DFT results

According to r²SCAN+rVV10, the reaction Si3H8(g) → Si2H5* + SiH3* (dissociative adsorption) at the two atoms of the upper terrace's last dimer (bare Si and bare Si) on 2×1-reconstructed Si(001) with rebonded SB steps, otherwise H-terminated (4.73 nm² cell) (remark: this method missed its lab check on barriers) has an Ea (relative to the adsorbed state) of 0.48 eV, an ETS relative to separated reactants of 0.03 eV, a ΔE‡_rev of 2.64 eV and an overall activation energy, largest rise from any state to a later one of 0.48 eV.
At the HSE06-D3(BJ)//r²SCAN+rVV10 level, the etch step (*N)2(*NH)SiF + H2O(g) → (*N)2SiF(OH)···*NH2 (H2O adding across the Si-N back bond (to *NH)) on β-Si3N4(0001) with surface group densities of 6.0 nm⁻² for OH and 6.0 nm⁻² for NH (1.50 nm² cell) (remark: r2SCAN+rVV10 missed its lab check on barriers; the surface is metastable, as it has a lower form) shows a forward barrier from the adsorbed state of 1.92 eV, a TS energy relative to isolated reactants of 1.37 eV and a backward activation energy Ea,b of 0.70 eV.
According to RPBE//r²SCAN+rVV10, the reaction SiH2Cl2(g) → SiHCl2* + H* (dissociative adsorption) at the two atoms of one dimer (bare Si and bare Si) on clean Si(001)-(2×1) with one Sb atom in the nearest equivalent top-layer site not bonded to the reaction site (2.36 nm² cell) (remark: r2SCAN+rVV10 missed its lab check on barriers) has an Ea (relative to the adsorbed state) of 0.27 eV, an ETS relative to separated reactants of 0.40 eV, a ΔE‡_rev of 2.09 eV and an overall activation energy, largest rise from any state to a later one of 0.40 eV.
At the ωB97M-V//r²SCAN+rVV10 level, the reaction O-H* + RuCpEt(CO)2 → O-Ru(C5H5)(CO)2* + C2H6 (RuCpEt(CO)2 = dicarbonyl(cyclopentadienyl)(ethyl)ruthenium) on methylated amorphous SiO2 with 2.8 Si-CH3/nm² and 1.4 OH/nm² (model of SiOCH) (1.45 nm² cell) (remark: r2SCAN+rVV10 missed its lab check on barriers; a lower path may exist; one patch of a glass that a learned potential made; the slab may have a lower form) shows an activation energy Ea referenced to the adsorbed state of 1.52 eV and an ETS relative to the separated reactants of 0.74 eV.
At the r²SCAN+rVV10 level, the reaction Cl* + H* → HCl (ligand's removal by adsorbed hydrogen; following HCl → Cl* + H*) on unpassivated Rh(111) surface (0.99 nm² cell) (remark: not checked against measurements; r2SCAN+rVV10's magnetism here may be an artefact) shows an activation energy of 1.69 eV, a reverse barrier relative to an intermediate state of 0.05 eV and an energetic span of the reaction path, desorption included (largest rise from any state to a later one) of 2.12 eV.
According to HSE06-D3(BJ)//r²SCAN+rVV10, the reaction C2H2N3* + H2 → triazole + H* at a full inhibitor layer of 1,2,4-triazole (bound by triazole + OH* → C2H2N3* + H2O; 2.7 per nm²) on amorphous Al2O3 with 7.2 OH/nm² (1.11 nm² cell) (remark: r2SCAN+rVV10 missed its lab check on layers' densities and losses; one patch of a glass that a learned potential made; the slab has a lower form) has an activation energy Ea referenced to the adsorbed state of 2.71 eV, an ETS relative to the separated reactants of 2.64 eV, a reaction energy to the adsorbed products, relative to the separated reactants of 1.76 eV, a ΔE, separated reactants → separated products of 2.77 eV and an energy required to desorb the gaseous product of 1.01 eV.
At the HSE06-D3(BJ)//r²SCAN+rVV10 level, the etch step (*Si)Si(OH)3 + H2O(g) → *SiH + Si(OH)4(g) (H2O breaking the last Si-Si back bond; once the site has reacted with 2 H2O) on hydrogen-passivated Si0.5Ge0.5(100)-2×1 surface with a single H bonded to every dimer atom (at the Si that starts bonded to O at 1.63, O at 1.64, O at 1.65 and Si at 2.36 Å, whose 2.36 Å bond breaks, 1.22 nm² cell) (remark: r2SCAN+rVV10 missed its lab check on barriers; one random arrangement of the alloy) shows a forward barrier from the adsorbed state of 1.50 eV and a TS energy relative to isolated reactants of 1.07 eV.
At the HSE06-D3(BJ)//r²SCAN+rVV10 level, the etch step *HfCl2 + *O + HF(g) + H2O(g) → *HfCl2-F + *O-H + H2O(g) (HF splitting its H-F bond over HfCl2 and O, with H2O as the proton's relay) on chlorinated m-HfO2(-111) with 2.3 terminal and 6.9 bridging Cl per nm² (at a site where one Hf atom starts bonded to O at 1.98, O at 2.03, O at 2.06, O at 2.17, O at 2.31, Cl at 2.42, Cl at 2.73 Å, 1.31 nm² cell) (remark: not checked against measurements; a barrierless path may exist; a higher saddle may lie on the way; includes the strain of a crowded layer) shows an activation energy Ea, referenced to the adsorbed state of 1.30 eV, a transition state energy with respect to the separated reactants of 0.48 eV and an ETS − E_products(ads) of 0.07 eV.